Simulation summary

Formula & Symmetry & Case & Theory & Remark & Result \\
\hline
zircon-type YAsO4 & I41/amd & O vacancy & DD-RSH-CAM & further charges may be stable & (0/2+) CTL above the VBM 3.36 eV; (0/2+) CTL below the CBM 4.79 eV \\
Ba-Rh-In compound BaRhIn$_{4}$ & Pmma, No. 51 & In$_{\mathrm{i}}$ migration, path: the easiest that leads in all three directions & r²SCAN on a learned potential's paths & - & migration energy for three-dimensional diffusion 0.42 eV \\
La2MgNi2 & P4/mbm & (110) surface, ending in 2 Mg over La & DFT-r2SCAN & - & electron work function 3.17 eV \\
Zn2TiO4 & P4322 & Cl on O's site, site 8d at 0.02 0.26 0.25, in the growth that favours it most & r²SCAN with HSE06 band edges & further charges may be stable & charge-state +1 formation energy (E$_{F}$ at the VB maximum) -1.76 eV; charge-state 0 formation energy (E$_{F}$ at the VB maximum) 1.77 eV \\
Y$_{2}$(CO$_{3}$)$_{3}$ & I2$_{1}$3, No. 199 & N incorporated on the O sublattice, site 24c at 0.0 0.37 0.27 & DFT-HSE06 & - & (1-/0) CTL above the VBM 3.12 eV; (1-/0) CTL below the CBM 4.61 eV \\
Na14Cd2O9 & P-3 & N on O's site, site 6g at 0.04 0.69 0.66, in the growth that favours it most & r²SCAN with HSE06 band edges & - & formation energy (E$_{F}$ = E$_{g}$/2) 3.08 eV \\
Cd2GeP4 & Pnma & Si on P's site, site 4c at 0.1 0.25 0.42, in the growth that favours it most & r²SCAN with HSE06 band edges & - & formation energy (E$_{F}$ = E$_{g}$/2) 0.96 eV \\
rock-salt BaS & - & S diffusion via vacancies, charge state +2 & RPA+ on r²SCAN's orbitals & not checked against measurements & 1NN hop barrier (d = 4.54 Å) 1.65 eV \\
Al4Sb3As & P-43m & Si on Al's site, in the growth that favours it most & r²SCAN+rVV10 with HSE06 band edges & - & charge-state +1 formation energy (E$_{F}$ at the VB maximum) 0.05 eV; charge-state 0 formation energy (E$_{F}$ at the VB maximum) 1.45 eV; charge-state -1 formation energy (E$_{F}$ at the VB maximum) 3.25 eV \\
beta-Ga2O3 & C2/m & Cl on O's site next to Hf on Ga's site & DFT-HSE06 & shallow levels aren't counted & only stable charge state 2 e \\
ordered AlAs$_{0.5}$P$_{0.5}$ & P-4m2, No. 115 & interstitial P & DFT-HSE06 & - & (0/1+) CTL above the VBM 1.07 eV; (0/1+) CTL below the CBM 0.85 eV; (1-/0) CTL above the VBM 1.17 eV; (1-/0) CTL below the CBM 0.75 eV \\
Ba$_{7}$Zr(BO$_{3}$)$_{6}$ & R-3, No. 148 & Ho incorporated on the Ba sublattice, site 3a at 0 0 0 & r²SCAN with HSE06 band edges & further charges may be stable & number of unpaired spins in the +1 charge state (4f electrons not counted) 0.00; number of unpaired spins in the 0 charge state (4f electrons not counted) 1 \\